DFT results

6H-ZnS, (0001)-plane biaxial strain: -4.5% by GLLB-SC => hole effective mass (harmonic mean over directions) 0.479 mₑ [measured: unstrained ZnS (phase not stated): hole mass = 0.57 m_e (average weighted mass)]
NaNbSe2 (P6_3/mmc), (0001)-plane biaxial strain: +1.2% by GGA-PBE => hole effective mass (harmonic mean over directions) 0.740 mₑ
HfPtS4 (P2/m) by revTPSS => hole effective mass (harmonic mean over directions) 0.557 mₑ
SnPtS4 (P2/m) by GLLB-SC => hole effective mass (harmonic mean over directions) 0.530 mₑ
Ba2TiPbO6 (P4/mmm) by WC => hole effective mass (harmonic mean over directions) 1.226 mₑ
BiNbO4 (Cmmm) by GGA-PBEsol => hole effective mass (harmonic mean over directions) 0.355 mₑ, shear modulus (VRH average) 61.13 GPa, aggregate Young's modulus Y (VRH) 163.1 GPa
Ca4P2O (I4/mmm), (110)-plane biaxial strain: +2.25% by WC => hole effective mass (harmonic mean over directions) 0.412 mₑ
ordered W0.5Mo0.5SeTe (P-6m2), +1.5% biaxial (0001) strain at constant perpendicular cell length by r²SCAN+D3(BJ) (remark: doubtful: the gap is so narrow that the bands may be inverted) => hole effective mass (harmonic mean over directions) 0.591 mₑ
Li3SnC2 (Imm2) by GGA-PBEsol (remark: doubtful: the gap is so narrow that the bands may be inverted) => hole effective mass (harmonic mean over directions) 0.925 mₑ
Ti5SiN8 (I-4) by AM05 => hole effective mass (harmonic mean over directions) 1.575 mₑ
Ga6P5As (Cm) by optB88-vdW => hole effective mass (harmonic mean over directions) 0.178 mₑ
HfSi2O6 (C222) by GGA-PBE (remark: doubtful) => hole effective mass (harmonic mean over directions) 1.982 mₑ
Ca4SbB3O10 (Cm) by GGA-PBE (remark: doubtful) => hole effective mass (harmonic mean over directions) 6.602 mₑ
ordered CdS0.5Se0.25Te0.25 (Pm) by r²SCAN => hole effective mass (harmonic mean over directions) 0.293 mₑ
YAl3O6 (C2/m) by GGA-PBE (remark: doubtful) => hole effective mass (harmonic mean over directions) 1.874 mₑ
ordered Hf0.25Zr0.5Ti0.25O2 (C222), uniaxial [100] strain of -1% by rev-vdW-DF2 (remark: doubtful) => hole effective mass (harmonic mean over directions) 2.855 mₑ
YIn2Al2N5 (Cm), under uniaxial strain of +2% in the [010] direction, other dimensions fixed by GGA-PBE => hole effective mass (harmonic mean over directions) 1.877 mₑ, elastic strain energy 3.830 meV per atom, σ_uniaxial (tensile > 0) 4.567 GPa
Si2GeN4 (P2_1/m), +2.4% [100]/[010] shear strain by GGA-PBE => hole effective mass (harmonic mean over directions) 1.148 mₑ, elastic strain energy 1.655 meV per atom, shear stress τ 1.951 GPa
Rb2PbGeO4 (C2) by r²SCAN (remark: doubtful) => hole effective mass (harmonic mean over directions) 3.367 mₑ
ScB2N3 (Fmm2) by rev-vdW-DF2 => hole effective mass (harmonic mean over directions) 1.151 mₑ
ordered Mo0.5W0.5SSe (P-6m2) by LAK => hole effective mass (harmonic mean over directions) 0.696 mₑ
TiO2 (P4_2/nmc), 8 GPa by BLYP (remark: doubtful) => hole effective mass (harmonic mean over directions) 1.192 mₑ [measured: TiO2 (anatase, I41/amd) at ambient pressure: hole mass = 0.8 m_e]
Rb2HgF4 (I4/mmm), 1 GPa by r²SCAN => hole effective mass (harmonic mean over directions) 0.833 mₑ
BaPbHf2O6 (P4/mmm), (001)-plane biaxial strain: +0.8% by GGA-PBEsol (remark: doubtful) => hole effective mass (harmonic mean over directions) 1.465 mₑ